Compound & Space group & Case & Method & Result \\
\hline
(111) Ti$_{6}$Al$_{2}$C surface & Fm$\bar{3}$m & t$_{film}$ = 14.1 Å & BEEF-vdW & net magnetization 0.2 μB per atom \\
TaAs (tantalum arsenide) & P6$_{3}$/mmc & - & r2SCAN+D3(BJ)-ATM & formation energy per atom -0.6 eV per atom \\
(001) NaCrF$_{6}$ surface & Fm$\bar{3}$m & t$_{film}$ = 8.1 Å & DFT-PBEsol & net magnetization 0.1 μB per atom \\
(100) MnFeAl surface & P4/nmm & t$_{film}$ = 5.6 Å & DFT-r2SCAN & WF 3.7 eV \\